Computed values

Q: What does PET-OMAD-S (machine-learned potential) give for trigonal ZrTiVN<sub>3</sub> [P3m1]?
A: The volume is 9.8 Å³/atom.